Simulation summary

| formula | symmetry | case | theory | remark | energy of formation [eV] |
|---|---|---|---|---|---|
| PdSi2P3 | Imm2 | neutral P vacancy (next to 1 Pd and 3 Si), 30-atom cell, from the pure elements | hybrid DFT (HSE06) | doubtful: it includes the strain energy of another functional's geometry | 3.3 |
| tetragonal Mg₃Pt₁₂Bi | P4/mmm | neutral platinum-site vacancy (VPt) (site 5 of 5), vs. pure elements, 32 atoms/cell | mBEEF | doubtful: it includes the strain energy of another functional's geometry | 0.8 |
| tetragonal MgScHfFe | P4mm | neutral magnesium-site vacancy (VMg), vs. pure elements, 32 atoms/cell | DFT (r2SCAN) | - | 0.8 |
| rhombohedral LiSnAs | R3̄m | neutral tin on the lithium site (SnLi), vs. pure elements, 24 atoms/cell | hybrid DFT (HSE06) | doubtful: it includes the strain energy of another functional's geometry | 2.7 |
| monoclinic In₂GaP₂As | Cm | neutral gallium-site vacancy (VGa), vs. pure elements, 36 atoms/cell | AM05 | doubtful: it includes the strain energy of another functional's geometry | 3.9 |
| tetragonal La₄PtZn₃ | P4/mmm | neutral platinum-site vacancy (VPt), vs. pure elements, 32 atoms/cell | DFT (r2SCAN) | - | 2.4 |
| monoclinic GeSiC₃ | Cm | neutral silicon on the germanium site (SiGe) (4-fold site), vs. pure elements, 30 atoms/cell | DFT (r2SCAN) | - | -0.9 |
| tetragonal SrLaRu₂Ge₂ | P4mm | neutral strontium-site vacancy (VSr), vs. pure elements, 24 atoms/cell | DFT (r2SCAN) | - | 2.0 |
| triclinic Sn₂Si₅C₂Ge₅ | P1 | neutral germanium on the tin site (GeSn) (next to 4 Ge), vs. pure elements, 28 atoms/cell | DFT (PBEsol) | - | -0.5 |
| monoclinic Be₂Cd₂Zn₃S₇ | Cm | neutral zinc on the beryllium site (ZnBe) (site 1 of 2), vs. pure elements, 42 atoms/cell | SCAN+rVV10 | doubtful: it includes the strain energy of another functional's geometry | 0.4 |
| tetragonal RuCo₂Cu | P4/mmm | neutral ruthenium on the copper site (RuCu), vs. pure elements, 32 atoms/cell | DFT (r2SCAN) | doubtful: it includes the strain energy of another functional's geometry | 0.9 |
| triclinic CdHg₆Te₇ | P1 | neutral mercury interstitial (Hgᵢ), vs. pure elements, 28 atoms/cell | hybrid DFT (HSE06) | doubtful: it includes the strain energy of another functional's geometry | 1.7 |
| orthorhombic Ta₅Al₃ | Fmmm | neutral tantalum-site vacancy (VTa) (11-fold site), 32-atom simulation cell, Al-rich chemical potentials | rev-vdW-DF2 | doubtful: it includes the strain energy of another functional's geometry | 2.5 |
| tetragonal Pd₂AgCu₅ | I4/mmm | neutral silver-site vacancy (VAg), vs. pure elements, 32 atoms/cell | hybrid DFT (HSE06) | doubtful: it includes the strain energy of another functional's geometry | 0.8 |
| LaZnSi | P63/mmc | neutral Zn interstitial, 24-atom cell, from the pure elements | r²SCAN+SOC | - | 1.3 |
| BaSrAu4 | P6/mmm | neutral Au vacancy, 24-atom cell, from the pure elements | DFT (PBEsol) | - | 1.0 |
| tetragonal CoTi₂Si₂ | P4/mbm | neutral titanium-site vacancy (VTi), vs. pure elements, 30 atoms/cell | DFT (r2SCAN) | - | 3.2 |
| trigonal Sr₃Pd₆Bi₂Sb | P3̄m1 | neutral antimony on the bismuth site (SbBi), vs. pure elements, 36 atoms/cell | GAM | doubtful: it includes the strain energy of another functional's geometry | -0.3 |
| tetragonal CeNi₉Si₂ | I4₁/amd | neutral silicon on the nickel site (SiNi) (10-fold site), vs. pure elements, 24 atoms/cell | DFT (r2SCAN) | - | -0.7 |
| monoclinic ordered InP₀.₆Sb₀.₄ | C2 | neutral phosphorus on the antimony site (PSb), vs. pure elements, 40 atoms/cell | AM05 | doubtful: it includes the strain energy of another functional's geometry | -0.2 |
| rhombohedral Rh₄NiSi₂ | R3̄m | neutral rhodium-site vacancy (VRh) (5-fold site), vs. pure elements, 28 atoms/cell | MACE-MPA-0 (machine-learned potential) | - | 0.5 |
| monoclinic Zr₃PdNi₃As₄ | Pm | neutral arsenic-site vacancy (VAs) (next to 2 Ni, 2 Pd and 3 Zr), vs. pure elements, 33 atoms/cell | hybrid DFT (HSE06) | doubtful: it includes the strain energy of another functional's geometry | 3.4 |
| monoclinic Hf₃ZrS₇Te | Pm | neutral sulfur interstitial (Sᵢ), vs. pure elements, 24 atoms/cell | PET-OMAD-S (machine-learned potential) | doubtful: it includes the strain energy of another functional's geometry | 0.6 |
| tetragonal ordered Ba₀.₈Ca₀.₂F₂ | I4/m | neutral calcium on the barium site (CaBa), vs. pure elements, 30 atoms/cell | DFT (r2SCAN) | - | 0.3 |